Calculated properties

| compound | case | theory | remark | result |
|---|---|---|---|---|
| the reaction CH3NCH2* → CH3NCH* + H* on Al/Rh-terminated RhAl(110) | - | RPBE//rev-vdW-DF2 | - | activation barrier relative to the adsorbed reactant 0.27 eV; transition-state energy relative to the gas-phase reactant -0.07 eV |
| reaction cyclo[C(CH2CH3)(SiCl)CHCHCHCH]* → (EtCp)* + SiCl* on Ni/Si-terminated NiSi(010) (axes b < a < c) | - | rev-vdW-DF2 | this method missed its lab check | activation barrier relative to the adsorbed reactant 0.72 eV |
| *SiH₂N(C(CH₃)(NCH₃))(CH₃) → *Me-amd + *SiH₂ on CoSi(100) (Co/Si-term.) | Me-amd: N,N'-dimethylacetamidinate | r2SCAN+rVV10//rev-vdW-DF2 | the same calculation in rev-vdW-DF2 missed its lab check; the slab's lower magnetic state isn't used; the top lies below the separated reactants or products | activation barrier relative to the adsorbed reactant -0.02 eV |
| *CH₃N → *CH₃ + *N on C54-TiSi₂(111) (Si-terminated) | - | optB88-vdW//rev-vdW-DF2 | the same calculation in rev-vdW-DF2 missed its lab check | activation barrier relative to the adsorbed reactant 1.53 eV |
| SiCl₃F* → SiCl₃* + F* on the Mo/Si-terminated (110) surface of tetragonal MoSi₂ | - | RPBE//rev-vdW-DF2 | only an estimate, as no saddle converged | activation barrier relative to the adsorbed reactant 0.84 eV; transition-state energy relative to the gas-phase reactant 0.45 eV |
| the reaction CCCHO* → CHCC* + O* on Cu(111) | - | RPBE//rev-vdW-DF2 | - | activation barrier relative to the adsorbed reactant 1.86 eV |
| the reaction CNH* → CN* + H* on Ru/Si-terminated CsCl-type RuSi(110) | - | RPBE//rev-vdW-DF2 | - | activation barrier relative to the adsorbed reactant 1.40 eV |
| surface step CH₂C* ⟶ CH₂* + C* on the silicon-terminated (112) facet of tetragonal WSi₂ | - | rev-vdW-DF2 | this method missed its lab check; the surface itself rearranges; the saddle has no imaginary mode on a rigid slab; the saddle is mainly another motion than the bond's breaking | activation barrier relative to the adsorbed reactant 1.20 eV |
| the reaction CH3NH2* → CH2NH2* + H* on Ru(10-11) | - | optB88-vdW//rev-vdW-DF2 | the same calculation in rev-vdW-DF2 missed its lab check | activation barrier relative to the adsorbed reactant 0.68 eV; transition-state energy relative to the gas-phase reactant -0.76 eV |
| the reaction MoOI* → MoI* + O* on Mo(111) | - | optB88-vdW//rev-vdW-DF2 | the same calculation in rev-vdW-DF2 missed its lab check | activation barrier relative to the adsorbed reactant 0.84 eV |
| RhO(CH₂CHCHCH₂)(ads) → RhO(ads) + CH₂CHCHCH₂(ads) on Rh(111) | - | rev-vdW-DF2 | this method missed its lab check; close to its periodic image, so may depend on the cell's size | activation barrier relative to the adsorbed reactant 0.53 eV |
| reaction Pt(cyclo[CCHCHCHCH])(CH3)3* → Pt(CH3)3* + cyclo[CCHCHCHCH]* on Si-terminated PtSi(011) (axes b < a < c) | - | rev-vdW-DF2 | this method missed its lab check | activation barrier relative to the adsorbed reactant 0.71 eV |
| dissociation of SiI₃OC(CH₃)(CHC(CH₃)(O))* into acac* and SiI₃* on Si-terminated NiSi₂(111) | acac: acetylacetonate | optB88-vdW//rev-vdW-DF2 | the same calculation in rev-vdW-DF2 missed its lab check; a lower, chelated state may have been missed; only an estimate, as no saddle converged | activation barrier relative to the adsorbed reactant 0.71 eV |
| breakdown of AlH(CH₃)₂I already adsorbed on Al-terminated θ-CuAl₂(001) into co-products AlH(CH₃)I* and CH₃* | - | RPBE//rev-vdW-DF2 | - | activation barrier relative to the adsorbed reactant 0.73 eV |
| reaction Sc(cyclo[C(CH2)CHCHCHCH])(MeCp)* → Sc(MeCp)* + cyclo[C(CH2)CHCHCHCH]* on Al/Sc-terminated Al3Sc(111) | - | r2SCAN+rVV10//rev-vdW-DF2 | the same calculation in rev-vdW-DF2 missed its lab check; DFT didn't follow the whole path | activation barrier relative to the adsorbed reactant 0.73 eV |
| decomposition of adsorbed acetylacetonate to CH₃C(O)CC(CH₃)O* and H* over Ir(111) | acac: acetylacetonate | rev-vdW-DF2 | this method missed its lab check | activation barrier relative to the adsorbed reactant 0.50 eV |